{"compound": "copper (Cu)", "space_group": "Fm-3m", "system": "indium impurity atom on the (111) facet, unreconstructed, with the B step (close-packed, with a triangular microfacet), on the vicinal (332) surface with terraces 11.7 Å wide, one In per 7.6 Å of step, relative to In in place of a top-layer Cu atom in the terrace's middle", "method": "PBEsol", "remark": "not checked against measurements; sensitive to the k-mesh", "site energy of the solute embedded in the step edge in place of one copper atom [eV]": -0.18, "substitutional site energy at a surface-layer Cu position at the step bottom [eV]": 0.72, "site energy E_site as an adatom attached to the step edge (bulk reference for the extra host Cu atom) [eV]": 0.08, "site energy as a terrace adatom (extra Cu atom referenced to the bulk) [eV]": 0.61}
{"compound": "carbon (C)", "space_group": "Fd-3m", "system": "C-site B at the (111) ISF, charge -1, relative to its site in the bulk", "method": "r2SCAN (VASP)", "remark": "not checked against measurements", "segregation energy in a hexagonally stacked layer 0.3 Å from the fault centre [eV]": -0.103, "segregation energy in a hexagonally stacked layer 1.8 Å from the fault centre [eV]": -0.071, "site energy ΔE in a cubic (ABC) stacking environment, 2.3 Å from the central plane of the planar defect [eV]": -0.030, "site energy ΔE in a cubic (ABC) stacking environment, 3.9 Å from the central plane of the planar defect [eV]": 0.001, "site energy ΔE in a cubic (ABC) stacking environment, 10.1 Å from the central plane of the planar defect [eV]": 0.000}
{"compound": "germanium (Ge)", "space_group": "Fd-3m", "system": "Ge-site Te at the (111) ISF, charge 0, relative to its site in the bulk", "method": "r2SCAN (VASP)", "remark": "not checked against measurements; the reference site may not be converged; the charge may not stay on the guest; a lower structure may be missing", "segregation energy in a hexagonally stacked layer 0.4 Å from the fault centre [eV]": -0.376, "segregation energy in a hexagonally stacked layer 2.9 Å from the fault centre [eV]": -0.083, "site energy ΔE in a cubic (ABC) stacking environment, 3.7 Å from the central plane of the planar defect [eV]": -0.290, "site energy ΔE in a cubic (ABC) stacking environment, 10.3 Å from the central plane of the planar defect [eV]": -0.055}
{"compound": "silicon carbide (SiC)", "space_group": "P63mc", "system": "In_Si at the (4,1) SF on (0001), 4H polytype, Zhdanov numbers counted towards the Si face, charge -1, relative to its hexagonal site in the bulk on the polar fault's lower-energy side", "method": "HSE06 on r2SCAN geometries (VASP)", "remark": "not checked against measurements; uncertain by about 0.005 eV from the potential step across the fault", "E_seg (cubic stacking, 0.3 Å from the fault midplane toward the cation face) [eV]": 0.023, "relative energy of the site in a cubic-stacked layer 2.2 Å from the fault centre towards the anion-terminated face [eV]": 0.098, "E_site at d = 2.8 Å from the fault center (cation-face side, hexagonal layer) [eV]": -0.074}
{"compound": "Al", "space_group": "Fm-3m", "system": "Re on Al's site at the intrinsic stacking fault on (111), relative to its site in the bulk", "method": "RPBE on rescaled r2SCAN geometries (VASP)", "remark": "not checked against measurements; the reference site may not be converged", "segregation energy in a hexagonally stacked layer 1.2 Å from the fault centre [eV]": 0.081, "site energy ΔE in a cubic (ABC) stacking environment, 3.5 Å from the central plane of the planar defect [eV]": 0.145, "site energy ΔE in a cubic (ABC) stacking environment, 5.8 Å from the central plane of the planar defect [eV]": -0.098}
{"compound": "silicon (Si)", "space_group": "Fd-3m", "system": "interstitial iron at an extrinsic stacking fault (ESF) on the (111) plane, charge 0, relative to its lowest site in the bulk", "method": "HSE06 on r2SCAN geometries (VASP)", "remark": "not checked against measurements", "E_seg (0.4 Å from the fault midplane, coordinated by 4 Si) [eV]": 0.031, "E_seg (3.1 Å from the fault midplane, coordinated by 2 Si) [eV]": 0.110}
{"compound": "gallium arsenide (GaAs)", "space_group": "F-43m", "system": "Ga-site Al at the (111) ISF, charge 0, relative to its site in the bulk", "method": "r2SCAN (VASP)", "remark": "not checked against measurements", "E_site at d = 0.4 Å from the fault center (cation-face side, hexagonal layer) [eV]": -0.011, "segregation energy E_seg (negative if favourable) in locally hexagonal stacking, 2.9 Å from the fault centre on the anion-face side [eV]": -0.005, "E_seg (cubic stacking, 3.7 Å from the fault midplane toward the cation face) [eV]": -0.008, "E_seg (cubic stacking, 10.2 Å from the fault midplane toward the cation face) [eV]": 0.000}
{"compound": "Mo", "space_group": "Im-3m", "system": "solute W on the (110) surface, unreconstructed, with the step along [1-11], on the vicinal (5 4 -1) surface with terraces 11.5 Å wide, one W per 8.1 Å of step, relative to W in place of a top-layer Mo atom in the terrace's middle", "method": "PBEsol", "remark": "not checked against measurements", "site energy of the solute embedded in the step edge in place of one molybdenum atom [eV]": 0.13, "substitutional site energy at a surface-layer Mo position at the step bottom [eV]": -0.12, "site energy E_site as an adatom attached to the step edge (bulk reference for the extra host Mo atom) [eV]": 0.95, "site energy as a terrace adatom (extra Mo atom referenced to the bulk) [eV]": 1.76}
{"compound": "gallium phosphide (GaP)", "space_group": "F-43m", "system": "substitutional Tl on the Ga sublattice at an anti-phase boundary on (110), after sliding sideways from the ideal structure, charge 0, relative to its site in the bulk", "method": "PBEsol on rescaled r2SCAN geometries (VASP)", "remark": "not checked against measurements; the reference site may not be converged", "segregation energy at a site with 3 phosphorus and 1 gallium neighbours, 0.9 Å from the fault centre [eV]": -0.238, "E_seg (2.9 Å from the fault midplane, coordinated by 4 P) [eV]": -0.108}
{"compound": "InP", "space_group": "F-43m", "system": "C on In's site at the intrinsic stacking fault on (111), charge +1, relative to its site in the bulk on the polar fault's lower-energy side", "method": "PBEsol on rescaled r2SCAN geometries (VASP)", "remark": "not checked against measurements; uncertain by about 0.005 eV from the potential step across the fault", "E_site at d = 0.4 Å from the fault center (cation-face side, hexagonal layer) [eV]": 0.017, "segregation energy E_seg (negative if favourable) in locally hexagonal stacking, 3.0 Å from the fault centre on the anion-face side [eV]": 0.090, "E_seg (cubic stacking, 3.9 Å from the fault midplane toward the cation face) [eV]": -0.030}
{"compound": "ruthenium (Ru)", "space_group": "Fm-3m", "system": "V_Ru at the (111) ISF, relative to its site in the bulk", "method": "PBEsol on rescaled r2SCAN geometries (VASP)", "remark": "not checked against measurements", "segregation energy in a hexagonally stacked layer 1.1 Å from the fault centre [eV]": 0.044, "site energy ΔE in a cubic (ABC) stacking environment, 3.2 Å from the central plane of the planar defect [eV]": -0.045, "site energy ΔE in a cubic (ABC) stacking environment, 5.4 Å from the central plane of the planar defect [eV]": -0.088}